Computed values

We ran LDA on r²SCAN+rVV10 geometries on the W/o-Hf$_{0.5}$Zr$_{0.5}$O$_{2}$/W stack in short circuit ((001)-oriented Pca2_1 film, (110)-oriented metal) (8 cation planes thick, ordered alloy, bcc W strained to fit the film, single domain, polarization counted from cubic fluorite, with Ga in place of all the outermost cations and 1/2 O removed for each outermost cation at its top interface, polarized away from the top interface) (remark: the same calculation in HSE06 missed its lab check; an interface reacted) and found that its Schottky barrier for electrons Φ$_{Bn}$ (P away from the contact) is 2.50 eV, its Schottky barrier for electrons Φ$_{Bn}$ (P toward the contact) is 1.68 eV, its hole Schottky barrier height with polarization pointing away from the interface is 1.49 eV and its hole barrier height for polarization directed toward the interface is 2.31 eV.
We ran r²SCAN molecular dynamics on the recoil ejection of N from the surface of initially bare Cu(111), then modified (added N: 1.5 per nm²) (kick along the outward normal to the N atom, which has 3 N-Cu bonds to the surface and is outermost, 0.66 nm² cell at 0 K, one trajectory after a recoil of 3.786 eV) and found that its local moment μ_N (within atomic spheres, t = 7.93 fs) is 0.68 μ_B, its local moment μ_N (within atomic spheres, t = 18.96 fs) is 1.42 μ_B, its local moment μ_N (within atomic spheres, t = 34.93 fs) is 1.72 μ_B, its local moment μ_N (within atomic spheres, t = 54.58 fs) is 1.84 μ_B and its local moment μ_N (within atomic spheres, t = 82.65 fs) is 1.90 μ_B.
When 2H-WS2 (P63/mmc) with Ge on 2.08% of the S sites (7.7×10²⁰ cm⁻³) (bulk layered crystal, periodic array of neutral dopants, at the undoped r2SCAN+rVV10 lattice, site symmetry 3m, no spin-orbit coupling) is calculated with TASK on r²SCAN+rVV10 geometries (remark: not checked against measurements; another form is close in energy, and other methods may prefer it; other states lie between the host-like edges), the calculated change in E$_{g}$ with doping (host-like valence edge to host-like conduction edge) is -0.060 eV.
When Rh(CH$_{2}$CHCH$_{2}$)$_{3}$ on NH-precovered Rh(211) (7.9 NH/nm²) (1.78 nm² of surface per periodic cell) is calculated with optB88-vdW//rev-vdW-DF2 (remark: the same calculation in rev-vdW-DF2 missed its lab check on clean surfaces; an adsorbed state may be short-lived; it may split as it lands), the ΔE$_{ads}$ relative to the clean surface (positive = weaker adsorption) is 2.30 eV.
When an In atom (bonded to 5 O; to 6 O without the defect; 2.56 Å from the defect) at an O vacancy (charge +2; the missing O was bonded to 2 In and 1 Zn; nearest metals Zn at 2.2 Å, In at 2.6 Å, In at 2.6 Å, Zn at 2.9 Å and In at 3.1 Å) in amorphous mixed oxide of indium, gallium and zinc in the atomic proportions 3:1:2 is calculated with r2SCAN meta-GGA (remark: such values missed their lab check, which had only other elements; a learned potential made the glass), the ¹¹⁵In NQCC (C_Q) is -244 MHz and the EFG asymmetry parameter η is 0.76.
When monoclinic Hf$_{0.5}$Zr$_{0.5}$O$_{2}$ (P21/c) alloyed with Ba and Ta at 6.25% and 12.5% of the metal sites, respectively (cell and ions relaxed to zero stress, single Hf$_{13}$Zr$_{13}$Ta$_{4}$Ba$_{2}$O$_{64}$ SQS cell) is calculated with r2SCAN meta-GGA (remark: not checked against measurements; the monoclinic phase is strongly distorted), the energy above the polar orthorhombic phase (Pca2_1) is -65.7 meV per formula unit.
We ran r²SCAN on HSE06 geometries on aluminum-site magnesium (Mg$_\text{Al}$) in theta-Al$_{2}$O$_{3}$ [C2/m, no. 12] (charge 0, spin 1/2, on the Al site with 6 O at a mean 1.93 Å, about C1 symmetry, nucleus: Al with 6 O at 1.87 to 1.96 Å, 1.96 Å from the atom with the most spin) (remark: HSE06, which gave the structure, may spread the hole too far; the isotropic part lacks core polarization) and found that its isotropic ²⁷Al HFCC is -13.1 MHz and its ²⁷Al dipolar hyperfine coupling b (A$_{∥}$ = a$_{iso}$ + 2b) is 0.62 MHz.
We ran harmonic transition-state theory on r²SCAN+rVV10//rev-vdW-DF2 on the reaction HCl* → Cl* + H* on Si-terminated NbSi2(10-12) precovered with 13.7 O per nm² (1.53 nm² cell) (remark: the same calculation in rev-vdW-DF2 missed its lab check on clean surfaces' barriers; the surface itself rearranges; the layer rearranges into a lower form than its reference; an adsorbed state may be short-lived; only a state on top of the layer, and a chemisorbed one may have been missed; the layer has a lower arrangement that the search missed; counts from the reactant's rearranged layer; the top may be too high, as its layer is in a higher form than the reactant's; may include a further rebuilding of the surface; a lower path, on which other bonds change too, may exist; no saddle, as the path falls straight to the products) and found that its log₁₀ of the forward rate constant k$_{f}$ (s⁻¹) at 200 °C is 10.4, its log₁₀ of the forward rate constant k$_{f}$ (s⁻¹) at 300 °C is 10.5 and its log₁₀ of the forward rate constant k$_{f}$ (s⁻¹) at 400 °C is 10.6.
We ran PBEsol ΔSCF on r²SCAN+rVV10 geometries on a surface Si atom (bonded to 3 N; 0.1 Å below the adsorbate-free surface's top heavy atom; one of 2 alike) beside reacted WF6 (split into F4W (on N) and 2 × F (on Si)) on clean (10$\bar{1}$0) surface of β-Si$_{3}$N$_{4}$ (adsorption density 0.76 nm⁻²) (remark: its lab check passed, but had no case like this; other products may be lower) and found that its Si 2p3/2 binding energy (referenced to the vacuum level of the adsorbate-free surface, calibrated to one measured line) is 108.27 eV and its Si 2p3/2 core-level shift with respect to the substrate line is 0.99 eV.
We ran r²SCAN-D4//ωB97X-D3(BJ) on the gas-phase dissociative ionization e⁻ + MnCp(CO)2(PF3) → MnCp(CO)(PF3) + CO⁺ + 2 e⁻ (remark: not checked against measurements; the double hybrid and the other functionals disagree; a ground state's spin is unsure) and found that its thermochemical onset at 0 K is 16.40 eV.
When an O atom (bonded to 1 In and 2 Ga; to 2 In and 2 Ga without the defect; 3.23 Å from the defect) at an O vacancy (charge 0; the missing O was bonded to 2 In and 1 Ga; nearest metals In at 1.4 Å, Ga at 1.8 Å, In at 2.9 Å, In at 3.3 Å and Zn at 3.5 Å) in amorphous mixed oxide of indium, gallium and zinc in the atomic proportions 3:1:1 is calculated with HSE06 on r²SCAN geometries (remark: such values missed their lab check; a learned potential made the glass; includes a lasting rearrangement of the glass), the C_Q(¹⁷O) is 5.32 MHz.
When an unsupported 6-cation-layer ZrO$_{2}$ (101) slab cleaved from the tetragonal P42/nmc phase (indexed on a 3.6 × 3.6 × 5.2 Å cell, with 2 H2O taken up on each face, doped with 2 N for O and 1 O vacancy per 45 Å² cell, dopants in the middle layers) is calculated with one-shot HSE06 on r²SCAN+rVV10 orbitals and geometries (remark: not checked against measurements), the solution energy with NH$_{3}$ consumed and H$_{2}$O released is 2.715 eV per N.
We ran r²SCAN+rVV10 on V_O + N near the interface of amorphous HfO$_{2}$ on single-layer WS$_{2}$ (within non-crystalline HfO$_{2}$, 1.1 Å from interface no. 1) (remark: one site in one model; a metastable level in HSE06; the same calculation in HSE06 missed its lab check) and found that its E(+1/0) − E$_{v}$, 1L-WS$_{2}$ is 1.41 eV and its E(0/-1) − E$_{v}$, 1L-WS$_{2}$ is 1.22 eV.
We ran PBEsol ΔSCF on r²SCAN+rVV10 geometries on a surface O atom (bonded to Si, and to W of the adsorbate; 0.3 Å below the adsorbate-free surface's top heavy atom) beside the adsorbed product of the step O-WCl4* + NH3 → O-WCl3(NH2)* + HCl (earlier: WCl5 binds at O-H and loses Cl as HCl) on α-cristobalite SiO$_{2}$(101) surface with 4.9 single silanol groups per nm² (adsorption density 0.61 nm⁻²) (remark: its lab check passed, but had no case like this; the product may have lower forms) and found that its O 1s binding energy (referenced to the vacuum level of the adsorbate-free surface, calibrated to one measured line) is 537.33 eV and its O 1s core-level shift with respect to the substrate line is -0.61 eV.
We ran r2SCAN meta-GGA on an O atom (bonded to 2 In and 2 Zn; 3.59 Å from the defect) at interstitial H (charge +1; as a hydroxyl; nearest metals Zn at 2.4 Å, Ga at 2.6 Å, Zn at 2.6 Å, Zn at 2.7 Å and In at 2.8 Å) in amorphous mixed oxide of indium, gallium and zinc in the atomic proportions 5:1:6 (remark: such values missed their lab check; a learned potential made the glass) and found that its C_Q(¹⁷O) is 1.80 MHz and its EFG asymmetry parameter η is 0.68.
We ran r2SCAN meta-GGA on titanium-site calcium (Ca$_\text{Ti}$) in TiSi$_{2}$ [Cmcm, no. 63] (chemical potentials bounded by the elemental phases or spontaneous vacancy formation, competing compounds not considered) (remark: not checked against measurements) and found that its dissolution energy of Ca from bulk Ca (Ti-rich) is 2.31 eV and its dissolution energy of Ca from bulk Ca (Si-rich) is 0.90 eV.
When interstitial H close to the interface of HfO$_{2}$ on the In-terminated (001) surface of InAs (1.3 Å into the InAs from interface 1, the upper cation-terminated (001) face of InAs against HfO2, bonded to 1 O at charge +1, bonded to 1 O at charge -1) is calculated with HISS (remark: one site in one model; shallow levels aren't counted; its depth differs with its charge), the charge state stable throughout the band gap of InAs is 1 e.
When (Y, Nb):HfO$_{2}$, antipolar orthorhombic Pbca, Y/(all cations) = 6.25%, Nb/(all cations) = 6.25% (film constrained in plane to the (001) net of the polar phase, biaxially strained by 0%, own lowest-energy orientation, alloy modeled by one Hf$_{28}$Y$_{2}$Nb$_{2}$O$_{64}$ SQS) is calculated with r²SCAN+rVV10 (remark: not checked against measurements), the smallest pseudocubic lattice constant is 5.008 Å, the intermediate pseudo-cubic cell parameter is 5.030 Å and the longest pseudocubic axis is 5.240 Å.
When a Sn atom (in C6H18N3Sn; bonded to 3 N) of reacted Sn(NMe2)4 (split into C6H18N3Sn (on Ge) and C2H6N (on Ge)) on unpassivated germanium (100) in the p(2×2) tilted-dimer structure (adsorption density 0.78 nm⁻²) is calculated with r²SCAN on r²SCAN+rVV10 geometries (remark: other products may be lower), the ground-state q$_{Bader}$(Sn) is 1.19 e, the Bader charge on Sn in the core-hole state, including the charge of the hole is 1.50 e and the core-hole-induced increase in the adsorbate's Bader electron count (overestimates CT) is 0.29.
When the etch step *OH + *OH → *O + H2O(g) (H2O forming from OH and a neighbouring OH; once the site has reacted with 2 HF) on bare monoclinic HfO2(-111) (1.31 nm² cell) is calculated with ωB97M-V//r²SCAN+rVV10 (remark: not checked against measurements; a better way to the gas may need less; other bonds change too; the reference surface relaxed to a lower form), the energy of the desorbed gaseous product relative to its adsorbed state is 1.95 eV.
We ran PBE0-D3(BJ) on r²SCAN+rVV10 geometries on the reaction Hf-O + NH3 → Hf-NH2 + H-O of one molecule with one Hf-O bond in amorphous-phase La$_{2}$Hf$_{2}$O$_{7}$ (at one typical bond) (remark: the same calculation in r2SCAN+rVV10 missed its lab check on reaction energies; a learned potential made the glass; the search is unsure in glasses with a metal; the attacked bond doesn't fully break) and found that its overall reaction energy from the free gas molecule and guest-free glass to the product (negative if downhill) is 1.67 eV.
When the band of the rock of SiH3 bonded to Si (2 modes per cell) at the reacting site after the step Si2H6(g) → Si2H5* + H* (at two neighbouring top atoms (bare Si and bare Si)) on otherwise hydrogen-covered silicon (111) face (cell covering 1.2 square nanometres) is calculated with DFT (PBEsol) (remark: not checked against measurements; the product may have lower forms; rough, from few k-points), the per-cell infrared absorption intensity summed over x and y in the surface plane is 39 km/mol.
We ran transition-state theory on ωB97M-V//r²SCAN+rVV10 on the reaction H* + H* → H2(g) (recombinative desorption) at two bonded surface atoms (Ga-H and Sb-H) on otherwise uncovered (110) surface of GaSb (cell cross-section 1.58 nm² parallel to the surface) (remark: r2SCAN+rVV10 missed its lab check on barriers) and found that its log₁₀ of the first-order rate constant for barrier crossing at 400 °C, in s⁻¹ is 2.9, its log₁₀ of the first-order rate constant for barrier crossing at 550 °C, in s⁻¹ is 4.8 and its log₁₀ of the first-order rate constant for barrier crossing at 700 °C, in s⁻¹ is 6.1.
We ran rev-vdW-DF2 on the band of the O-H stretch of OH bonded to three La (one mode per cell) at the reacting site after the step O-H* + HfCl4 → O-HfCl3* + HCl on hexagonal La$_{2}$O$_{3}$(0001) hydroxylated to 10.0 OH groups per nm² (cell covering 1.2 square nanometres) (remark: one of several forms of this termination; the product may have lower forms) and found that its mean bond length ⟨r⟩ of the stretching bonds is 0.975 Å.
We ran r2SCAN meta-GGA on Cl-segregated Cu(111)/W(110) coincidence interface (interface of 10:8 surface cells, lattices rotated 5.3° relative to each other, W strain components -0.3% and -2.3%, one Cu atom per 1.11 nm² replaced by the solute at 3.1 Å from the interface) (remark: not checked against measurements; an idealized interface, with no sites tried inside the W) and found that its ΔE$_{seg}$ (bulk Cu substitutional reference, negative = exothermic segregation) is -0.17 eV.
When an In atom (neighbours O at 2.08, 2.09, 2.15, 2.23, 2.38 and 2.40 Å; nearest metal Ga at 2.96 Å; 6.86 Å from the defect) at an O vacancy holding one H (charge 0; as H on metal; the missing O was bonded to 3 Ga; nearest metals Ga at 2.1 Å, Ga at 2.3 Å, Ga at 2.5 Å, Ga at 3.2 Å and In at 3.4 Å) in amorphous ternary oxide containing indium and gallium in a mole ratio of 1 to 5 is calculated with LAK on r²SCAN geometries (remark: a learned potential made the glass; this form is never the stable one in HSE06), the s contribution to the local spin moment in the PAW sphere is 0.002 electrons, the l = 1 projected spin population in the atom's PAW augmentation sphere is 0.000 electrons and the n$_{d}$↑ − n$_{d}$↓ in the atom's PAW sphere is 0.000 electrons.
We ran ωB97X-D3(BJ) on the gas-phase oxygen transfer Mo(EtCp)2 + N2O → MoO(EtCp)2 + N2 and found that its entropy change from separated reactants to the transition state on the singlet potential energy surface at 298 K and 1 bar is -182.6 J/(mol K) and its ΔE$_{ZPE}$ (singlet TS minus separated reactants) is 2.6 kJ/mol.
When the zirconium-vacancy pair (Zr$_\text{Al}$–Vac$_\text{N}$) in wurtzite AlN (charge -1, spin 1/2, about Cs symmetry, nucleus: Al with 3 N at 1.92 to 1.95 Å, 2.85 Å from the atom with the most spin, mean of 2 alike) is calculated with DD-PBE0 on HSE06 geometries (remark: the isotropic part lacks core polarization), the isotropic ²⁷Al HFCC is 199 MHz and the ²⁷Al dipolar hyperfine coupling b (A$_{∥}$ = a$_{iso}$ + 2b) is 14.1 MHz.
When Ca on Ga's site next to a vacancy of Ga in β-Ga2O3 [C2/m] (on the Ga site with 4 O neighbours at a mean 1.84 Å and the Ga site with 6 O neighbours at a mean 2.00 Å, net spin 0 μB at charge -2 and 1 μB at charge -3, in a metastable form at charge -2) is calculated with r2SCAN meta-GGA (remark: one charge is never the lowest (negative U); may be a broken-symmetry spin state; the pair isn't bound at some charges; an unsure charge correction; such values missed their lab check), the effective harmonic phonon energy of the q = -2 potential energy curve in the -2/-3 configuration coordinate diagram is 29 meV, the E$_{rel}$ (q = -3, from the q = -2 geometry) is 0.92 eV, the Huang–Rhys factor in charge state -3, starting from the geometry of charge state -2 is 19, the effective harmonic phonon energy of the q = -3 potential energy curve in the -2/-3 configuration coordinate diagram is 40 meV and the emission linewidth at 0 K for electron capture by the -2 charge state is 0.48 eV.
We ran HSE06 ΔSCF on r²SCAN geometries on indium-site technetium (Tc$_\text{In}$) in zinc-blende InP (charge 0, atom: P with 1 Tc at 2.30 Å and 3 In at 2.60 Å, 2.3 Å from the defect) (remark: such values missed their lab check, which had only other elements; one k-point can split like atoms by about 0.3 eV) and found that its binding-energy shift of the P 2p photoemission peak from its position in the defect-free material is 0.11 eV.
When MeOH adsorbed on fluorinated wurtzite ZnO(0001), with 5.6 bridging F per nm² (coverage 0.92 per nm², intact) is calculated with r²SCAN+rVV10 (remark: the slab has an unscreened polarization field; a bond of the surface opens), the total Bader charge summed over the adsorbate atoms, net of nuclear charge is 0.05 e and the VL shift upon adsorption is -0.07 eV.
When gaseous SiHI2 (name: diiodosilyl radical) is calculated with G0W0@ωB97X-D3(BJ)//ωB97X-D3(BJ) (remark: not checked against measurements), the electron binding energy of occupied level 13, numbered downward from the highest with degenerate levels taken together is 22.1 eV.